Simulation summary

HSE06 on r²SCAN geometries gives an O atom (neighbours Ga at 1.86 Å (which has 4 O), Zn at 1.99 Å (4 O), Zn at 2.03 Å (4 O), In at 2.34 Å (6 O); 2.31 Å from the defect) at interstitial H (charge 0; as H on metal; nearest metals Zn at 1.7 Å, In at 1.9 Å, Ga at 2.8 Å, Zn at 2.8 Å and In at 2.9 Å) in amorphous InGaZnO4 (remark: a learned potential made the glass; the structure isn't a minimum in HSE06; this form is never the stable one in HSE06) a ¹⁷O isotropic hfcc of -31.4 MHz, a ¹⁷O hyperfine coupling Axx (smallest-magnitude principal value) of -4.4 MHz, a ¹⁷O hyperfine tensor eigenvalue of second-largest magnitude of -4.5 MHz and a largest-magnitude principal value of the ¹⁷O hyperfine tensor of -85.4 MHz.